Simulation summary

With DFT-HSE06, we obtain for wurtzite Al₀.₈₃Sc₀.₁₇N alloyed with Y at 16.7% of the cation sites (cell and ions relaxed to zero stress, single Al₃₂Sc₈Y₈N₄₈ SQS cell) (remark: this method missed its lab check) a calculated bandgap (counting any defect levels) of 4.29 eV. Calculations on wurtzite Al0.67Sc0.33N with Ga on 8.33% of the cation sites ((0001) film at -2% biaxial strain, one quasi-random Al28Sc16Ga4N48 cell, uniform polarization reversal through the layered hexagonal structure) with HSE06 on r2SCAN+rVV10 geometries yield a calculated bandgap (at the transition state) of 2.73 eV. With DFT-r2SCAN, we obtain for Mg/Si co-doped zinc-blende GaN (4.17% Mg and 4.17% Si, as fractions of cation sites) (cell and ions relaxed to zero stress, single Ga₄₄Mg₂Si₂N₄₈ SQS cell) (remark: the same calculation in HSE06 missed its lab check) a calculated bandgap (counting any defect levels) of 1.97 eV. Calculations on wurtzite ZnO alloyed with Mg at 58.3% of the cation sites (no applied stress, one quasirandom Mg₂₈Zn₂₀O₄₈ supercell, lowest-energy route found for polarity inversion of 48 f.u., path unconstrained) with HSE06 on r2SCAN+rVV10 geometries yield a calculated bandgap (at the transition state) of 3.95 eV.